* RhCuMnHf (#216), cell parameters taken from HfMnIrRh: r2SCAN average nearest-neighbour interatomic distance 2.737 Å, mean distance between the copper site and the 8 closest atoms 2.737 Å
* Pt4Si3Ge (#6), [001] axis strained by -3%, remaining dimensions unchanged: r2SCAN average nearest-neighbour interatomic distance 2.417 Å, minimum first-shell distance around Pt 2.400 Å, longest Pt–neighbour distance in the first coordination sphere 3.003 Å
* ScLuAs2O8 (#119), applied [001]–[100] shear of +3%: r2SCAN average nearest-neighbour interatomic distance 1.767 Å
* Na2YKI5Br (P1), on the lattice of Na2YAgI5Br: HSE06 average nearest-neighbour interatomic distance 3.005 Å, mean distance between the potassium site and the 3 closest atoms 3.339 Å
* In3Al5P6As2 (R3m), on the lattice of In3Al5P6Sb2: r2SCAN average nearest-neighbour interatomic distance 2.482 Å, mean distance between the arsenic site and the 4 closest atoms 2.541 Å
* CoPdSi (F-43m), on the lattice of IrPdSi: r2SCAN average nearest-neighbour interatomic distance 2.440 Å, mean distance between the cobalt site and the 4 closest atoms 2.440 Å
* NaCl-type gallium(II) telluride, applied [001]–[110] shear of +6.75%: r2SCAN average nearest-neighbour interatomic distance 2.931 Å, minimum first-shell distance around Ga 2.931 Å, longest Ga–neighbour distance in the first coordination sphere 2.932 Å
* AuK3CsCl3 (#221), +3% biaxial (111) strain at constant perpendicular cell length: r2SCAN average nearest-neighbour interatomic distance 3.381 Å, minimum first-shell distance around Cl 3.381 Å, longest Cl–neighbour distance in the first coordination sphere 3.381 Å
* Hg3SSe2 (#156), [11-20] axis strained by -2.4%, remaining dimensions unchanged: r2SCAN average nearest-neighbour interatomic distance 2.609 Å, minimum first-shell distance around Hg 2.548 Å, longest Hg–neighbour distance in the first coordination sphere 2.671 Å
* PbAlO3 (#162), [11-20] axis strained by +1%, remaining dimensions unchanged: HSE06 average nearest-neighbour interatomic distance 1.934 Å, minimum first-shell distance around Pb 2.070 Å, longest Pb–neighbour distance in the first coordination sphere 2.071 Å
* AuNbTi2 (#123), cell parameters taken from Zr2NbAu: r2SCAN average nearest-neighbour interatomic distance 2.934 Å, mean distance between the titanium site and the 14 closest atoms 3.157 Å
* Cs3KAu2AsP (Pm), +2% biaxial strain in the (001) plane, other dimensions held: r2SCAN average nearest-neighbour interatomic distance 3.033 Å, minimum first-shell distance around Au 2.389 Å, longest Au–neighbour distance in the first coordination sphere 2.516 Å
* Ba4N2HI (#166), cell parameters taken from Ba4N2HBr: r2SCAN average nearest-neighbour interatomic distance 2.892 Å, mean distance between the iodine site and the 6 closest atoms 3.579 Å
* Y2SrP (#166), cell parameters taken from CaY2P: r2SCAN average nearest-neighbour interatomic distance 3.027 Å, mean distance between the strontium site and the 12 closest atoms 3.956 Å
* ZnSrAsI (#166), cell parameters taken from CaZnAsI: HSE06+D3 average nearest-neighbour interatomic distance 2.839 Å, mean distance between the strontium site and the 6 closest atoms 3.135 Å
* monoclinic tungsten diphosphide, +3% biaxial (100) strain at constant perpendicular cell length: r2SCAN average nearest-neighbour interatomic distance 2.420 Å, minimum first-shell distance around P 2.221 Å, longest P–neighbour distance in the first coordination sphere 2.798 Å